SiBr3CH3 adsorbed on silicon-terminated ZrSi2(021) (lattice axes c < a < b) | r²SCAN+rVV10//rev-vdW-DF2 (remark: the same calculation in rev-vdW-DF2 missed its lab check) | adsorption energy (negative if bound): -0.51 eV | formation energy (against CH4(g), SiH4(g), HBr(g) and H2(g)): -2.86 eV
reaction chd* → cyclo[CH2CHCHCHCHCH]* + H* on Ir(111) precovered with 5.8 CO per nm², 1.03 nm² cell, chd: 1,3-cyclohexadiene | harmonic transition-state theory on rev-vdW-DF2 (remark: this method missed its lab check on clean surfaces' barriers; the layer rearranges into a higher form than its reference, and a lower one may exist; may be too fast, as any rise to the separated fragments isn't counted) | log10 of the forward rate constant in s⁻¹ (200 °C): 7.6 | log10 of the forward rate constant in s⁻¹ (300 °C): 8.5 | log10 of the forward rate constant in s⁻¹ (400 °C): 9.2
the aqueous cleavage of the Si-Si bond of SiF3-SiH2SiH3 (a cluster model of silicon) by F⁻, 3 further explicit waters, etchant at 1 mol/L, associative path | ωB97M-V/C-PCM//B3LYP-D4 (remark: this method missed its lab check) | Gibbs energy barrier at 25 °C (largest rise from the reactants or any minimum reached first): 63.7 kJ/mol | log10 of the Eyring rate per bond in s⁻¹ (25 °C, 1 mol/L of etchant): 1.6
clean Al(111) surface, band of the skeletal bend at N bonded to Al, two C and Hf (mixed with the Hf-N stretch of N bonded to Al, two C and Hf; Al-N stretch of N bonded to Al, two C and Hf; the lower in wavenumber of 2 such; one mode per cell) at the reacting site after the step Hf(NMe2)4 → Hf(NMe2)3* + NMe2*, cell area 1.1 nm² | r²SCAN+rVV10 (remark: not checked against measurements; the product may have lower forms) | infrared intensity (per cell, field normal to the surface): 1.8 km/mol
rearranged form of bare β-Si3N4(0001), one impact of a neutral 25 eV H atom, incident along the normal, on a line that passes 1.78 Å from N 0.8 Å below the top and 0.46 Å from Si 1.9 Å below the top, slab at 0 K, at the moment of the greatest force on the projectile | HSE06 on r²SCAN geometries (remark: not checked against measurements; one trajectory, not a mean) | potential energy (relative to the slab at rest and the projectile far away): 16.81 eV
Ca-doped Sr4Ti3O10 (Ruddlesden-Popper phase, 2 Sr replaced per 2 formula units), lowest arrangement found, stress-free, space group Pc | r²SCAN+rVV10 (remark: not checked against measurements; the Ruddlesden-Popper cell can't hold tilts that may lower it) | mean bond length of Ca: 2.455 Å | shortest bond of Ca: 2.349 Å | effective coordination number of Ca: 6.5 | largest displacement of Ca from its ideal site: 0.19 Å | mean bond length of Sr: 2.692 Å | shortest bond of Sr: 2.385 Å
rhenium (P63/mmc), tensile loading in the [2-1-10] direction, uniaxial stress state | r²SCAN (remark: in r2SCAN the structure is unstable, or nearly so, even before it's strained) | true tensile stress (at 1% tensile strain): 4.53 GPa | true tensile stress (at 2.5% tensile strain): 10.3 GPa | true tensile stress (at 5% tensile strain): 15.1 GPa | true tensile stress (at 7.5% tensile strain): 17.6 GPa
gold dialuminide (Fm-3m), In in solid solution, rich limits from the elemental reference phases or the onset of spontaneous vacancy formation, neglecting secondary compound phases | r²SCAN (remark: this method missed its lab check) | equilibrium activation energy of diffusion by Al vacancies, from its most stable site (Au-rich): 2.09 eV | equilibrium activation energy of diffusion by Al vacancies, from its most stable site (Al-rich): 2.82 eV